Formula	Space group	Case	Functional	N(E) within ~0.2 eV of E_F [states/eV per atom]
C₃Hf₄N	R-3m	-	PBE	0.148
MoNW	I4₁md	+2% [110] uniaxial strain	LAK	0.544